r2SCAN+rVV10//rev-vdW-DF2 run on Cu adatom bearing a cyclic CCHCHCHCH ligand on Cu(111) (remark: the same calculation in rev-vdW-DF2 missed its lab check; an adsorbate's ring lies on the surface, and has nearly left its metal) finished: formation energy, ΔE_form, using solid Cu, CH₄ gas and H₂ gas as references = 7.27 eV
r2SCAN+rVV10//rev-vdW-DF2 run on SiH₃CH₃_ad → CH₃_ad + SiH₃_ad on NiSi(010) (Ni/Si-term., b < a < c) (remark: the same calculation in rev-vdW-DF2 missed its lab check) finished: E_TS − E_IS, with the adsorbed reactant as initial state = 0.83 eV, transition-state energy relative to the gas-phase reactant = -0.24 eV
r2SCAN+rVV10//rev-vdW-DF2 run on splitting of surface-bound Si₃H₈ into adsorbed SiH₃SiHSiH₃ and one hydrogen adatom on the silicon-terminated (112) face of tetragonal WSi₂ precovered with 12.9 oxygen atoms per square nanometer, 1.24 nm² cell (remark: the same calculation in rev-vdW-DF2 missed its lab check on clean surfaces' barriers; the surface itself rearranges; may include a further rebuilding of the surface; it binds differently on the clean surface) finished: ΔΔE_TS (covered − clean, each vs. gas phase) = 0.54 eV
r2SCAN+rVV10 run on α-quartz SiO2(10-10) with 7.6 vicinal silanols per nm², after replacing 5.3 OH per nm² by Cl, 1.31 nm² cell (remark: from a provisional projection) finished: Cl-Si ICOHP (avg.), added Cl attached to 1 Si = -8.14 eV, average covalent bond order ICOBI between Cl and Si for newly added Cl bonded to 1 Si = 0.90
r2SCAN+rVV10 run on single Pt adatom on clean TiC(100) finished: shortest distance to an C atom at the transition state of the lowest-barrier hop = 2.08 Å, height above the topmost atom of the clean surface at the saddle point of the lowest-barrier hop = 1.72 Å, Bader charge at the transition state of the lowest-barrier hop = -0.24 e, magnitude of the adatom's Hirshfeld spin moment at the transition state of the lowest-barrier hop = 0.00 μB
HSE06 hybrid DFT run on cubic GaAs, palladium substituting for gallium (PdGa), charge 0, spin 3/2, about Td symmetry, nucleus: Ga with 4 As at 2.45 Å, 6.94 Å from the atom with the most spin, mean of 12 alike (remark: the ground state is unsure; the isotropic part lacks core polarization) finished: gallium-69 hyperfine parameter along the principal axis of weakest coupling = -2.54 MHz, gallium-69 hyperfine parameter along the principal axis of second-strongest coupling = -2.67 MHz, ⁶⁹Ga A-tensor eigenvalue of largest magnitude = -2.81 MHz
optB88-vdW//rev-vdW-DF2 run on reaction Ru(PhEt)(chd)* + O* → Ru(chd)* + cyclo[C(CH2CH3)(O)CHCHCHCHCH]* on Ru(0001) precovered with 5.0 O per nm², 1.59 nm² cell, PhEt: ethylbenzene, chd: 1,3-cyclohexadiene (remark: the same calculation in rev-vdW-DF2 missed its lab check on clean surfaces' barriers; only an estimate, as no saddle converged) finished: reaction barrier referenced to the separately adsorbed reactants = 2.14 eV
r2SCAN+rVV10 run on initially bare Mo(211), after adsorbing 16.5 N per nm², 0.97 nm² cell (remark: a rebuilt layer, which a real surface needn't reach; its electronic state is in doubt; r2SCAN+rVV10's magnetism here may be an artefact; this method missed its lab check on level shifts) finished: electronic work function = 4.71 eV, work function change relative to the unmodified surface = 0.51 eV
transition-state theory with Eckart tunneling on ωB97M-V//ωB97X-D3(BJ) run on gas-phase protolysis MnCp2 + CH3CH2OH → Mn(CH3CH2O)Cp + CpH (remark: this method missed its lab check on rates; a ground state's spin is unsure) finished: log10 of the bimolecular rate constant in cm³/(molecule·s) at 100 °C (high-pressure limit) = -19.1, log10 of the bimolecular rate constant in cm³/(molecule·s) at 200 °C (high-pressure limit) = -18.2, log10 of the bimolecular rate constant in cm³/(molecule·s) at 300 °C (high-pressure limit) = -17.6, log10 of the bimolecular rate constant in cm³/(molecule·s) at 400 °C (high-pressure limit) = -17.1
PBEsol on HSE06 geometries run on diamond cubic Si, silver–hydrogen defect pair (Ag(Si)–Hᵢ), charge 0, spin 1, about C3v symmetry, nucleus: Si with 4 Si at 2.34 to 2.36 Å, 3.71 Å from the atom with the most spin, mean of 9 alike (remark: not fully relaxed; the isotropic part lacks core polarization) finished: ²⁹Si a_iso = -8.29 MHz, anisotropic ²⁹Si hyperfine constant b (A∥ = a + 2b) = -1.83 MHz
LC-ωPBE-D3(BJ)/SMD//B3LYP-D4 run on the aqueous cleavage of the Si-O bond of Si(OSiH3)2(OH)-OH (a cluster model of SiO2) by H2F3⁻, 3 further explicit waters, etchant at 1 mol/L, associative path (remark: this method missed its lab check) finished: Δ‡G at 25 °C (greatest increase from the reactants or any preceding local minimum) = 57.4 kJ mol⁻¹, log10 of the per-bond transition state theory rate in s⁻¹ at 25 °C in 1 M etchant = 2.7
r2SCAN with half a core hole run on amorphous mixed oxide of indium, gallium and zinc in the atomic proportions 2:1:3, O atom (neighbours Zn at 1.90 Å (which has 4 O), Ga at 1.92 Å (4 O), Zn at 1.96 Å (4 O), In at 2.27 Å (6 O); 2.8 Å from the defect) at an O vacancy (charge +2; the missing O was bonded to 2 In and 1 Zn; nearest metals Zn at 2.4 Å, Zn at 2.6 Å, In at 2.7 Å, In at 3.0 Å and In at 3.1 Å), 1 eV broadening, energy scale calibrated to ZnO's measured peak (remark: not checked against measurements; a learned potential made the glass) finished: cross section at the 1st of 4 maxima in the O K-edge NEXAFS spectrum = 1.00 Mb, O K-edge XANES peak height (absolute cross section, 2nd of 4 peaks) = 1.19 Mb, O K-edge absorption cross section at the 3rd of 4 peaks = 1.00 Mb, absolute height of the 4th of 4 oxygen K-edge XAS peaks = 0.47 Mb